{"compound": "tetragonal GeSeS", "space_group": "P-4m2", "method": "DFT-LDA", "calculated Eg [eV]": 0.00}